Simulation summary

Within r2SCAN+rVV10 shifted to the HSE06 gap, BiCs2PSr2 in P4mm, tetragonal is found to have a calculated energy difference ΔE (absorption onset minus band gap) of 0.36 eV, a direct-transition absorption onset at α = 10 × 10⁴ cm⁻¹ of 2.36 eV, an optical absorption coefficient for vertical transitions at a wavelength of 589 nm of 2.8 per μm and a theoretical maximum power conversion efficiency of a 0.5 μm thick solar cell from direct absorption of 22.7 %. The 193Ir Mössbauer spectrum of Dy3Ir4Ge13 in Pm-3n was studied in r2SCAN, where its Ir isomer shift relative to Ir metal equals -0.07 mm/s. BaRh4Sn6 in I-42m, tetragonal was studied in r2SCAN, where its plasma energy equals 2.73 eV, its square root of the mean-square Fermi velocity equals 4.57 ×10⁵ m/s, its ρλ equals 33.1 ×10⁻¹⁶ Ω m², its lowest plasma frequency ω_p equals 1.75 eV, its largest principal value of ω_p equals 3.11 eV and its ρλ along the most favorable axis equals 26.7 ×10⁻¹⁶ Ω m². Within r2SCAN, COSc2 in R-3m, rhombohedral is found to have an Im ε_inter at ħω = 3 eV of 6.5 and an Im ε_inter at ħω = 5 eV of 7.2. BeRu2Ta in Fm-3m, cubic was studied in r2SCAN, where its ΔH_f equals -0.4 eV per atom. Ta3MnFe2 in Cmmm was studied in r2SCAN, where its local magnetic moment on Mn equals -0.05 μ_B. Within r2SCAN, Ir6RuV3 in P21/m, monoclinic is found to have a V/N of 14 Å^3/atom. MnO8Ti3 in P63mc, hexagonal was studied in HSE06, where its largest magnitude of the magnetisation integrated over one Mn-centred atomic sphere equals 2.67 μ_B.